the reaction H2* → 2 H* on Si-terminated tetragonal WSi2(112) was studied in harmonic transition-state theory on rev-vdW-DF2 (remark: this method missed its lab check on barriers), where its base-10 logarithm of the forward reaction rate constant in s⁻¹ at 200 °C equals 3.4, its base-10 logarithm of the forward reaction rate constant in s⁻¹ at 300 °C equals 4.4, its base-10 logarithm of the forward reaction rate constant in s⁻¹ at 400 °C equals 5.1, its log₁₀(k_−1/s⁻¹), reverse step, per site with θ = 1 for each reacting adsorbate, T = 300 °C equals -1.4 and its log10 of the probability of reaction per surface impingement from the gas at 300 °C equals -6.8.
Within transition-state theory on r²SCAN+rVV10, the reaction Mo(CO)6 → Mo(CO)5* + CO* at a full inhibitor layer of pivalic acid (bound by tBuCOOH → C5H9O* + O* + ½ H2; 2.6 per nm²), less one molecule per cell, on clean (110) facet of Mo (in-plane cell area 1.54 nm², pressure of the gas 10 Pa) (remark: not checked against measurements; with estimated vibrations) is found to have a log10 of the net turnover frequency in s⁻¹ at 150 °C, neglecting competing reactions of 4.2, a log10 of the net turnover frequency in s⁻¹ at 250 °C, neglecting competing reactions of 4.2 and a log10 of the net turnover frequency in s⁻¹ at 350 °C, neglecting competing reactions of 4.1.
Within LDA, the perovskite modification of BaZrO3 (C2/m phase, (001) film, biaxial strain of 0%, a ≤ b in pseudocubic notation) (remark: the same calculation in r2SCAN+rVV10 missed its lab check; its symmetry isn't settled; r2SCAN+rVV10 missed a lab check of how strain shifts anatase's soft mode) is found to have a soft-mode wavenumber along a of 108 cm⁻¹, a soft TO mode frequency for E ∥ b of 109 cm⁻¹, a soft phonon frequency for polarization along c of 122 cm⁻¹, a relative contribution of the soft mode to the lattice dielectric constant along a of 0.52, a fraction of the b-axis ionic permittivity due to the soft mode of 0.58 and a fraction of the c-axis ionic permittivity due to the soft mode of 0.40.
the gas-phase reaction Zn(dmp)2 → Zn(dmp) + dmp (dmp: 3-dimethylaminopropyl) was studied in CCSD(T)//PBE0-D3(BJ) (remark: not checked against measurements), where its bond dissociation enthalpy at 298 K equals 346.2 kJ mol⁻¹.